Calculated properties

crystal & symmetry & theory & mean atomic volume [Å^3/atom] \\
\hline
tetragonal Ti$_5$W$_3$In$_2$ & P4/mmm, tetragonal & r2SCAN & 17.4 \\
tetragonal Ba$_2$CuSe$_3$ & P4/mmm, tetragonal & r2SCAN & 29.8 \\
tetragonal ScNiAg$_3$Bi$_3$ & I4/mmm, tetragonal & r2SCAN+rVV10 & 22.9 \\
triclinic Cu$_2$TiO$_3$(SeO$_3$) & P$\bar{1}$, triclinic & r2SCAN+rVV10 & 11.7 \\
monoclinic Cs$_2$SrSnI$_6$ & P2$_1$/m, monoclinic & r2SCAN & 46.9 \\
orthorhombic Ir$_3$TaO$_8$ & Immm, orthorhombic & r2SCAN & 11.0 \\
monoclinic ZnNiZrO$_5$ & Cc, monoclinic & r2SCAN+U & 10.3 \\
monoclinic Sc$_2$WO$_5$ & C2/m, monoclinic & r2SCAN & 11.6 \\
tetragonal PdSi$_3$ & I$\bar{4}$m2, tetragonal & r2SCAN & 18.4 \\
triclinic CoSn$_3$Sb$_3$ & P1, triclinic & r2SCAN+rVV10 & 26.1 \\
tetragonal K$_2$Nd$_2$Sb$_2$O & I4/mmm, tetragonal & r2SCAN & 31.9 \\
Ta2V6Fe4Ru12ZnGe7 & F-43m & r2SCAN & 13.4 \\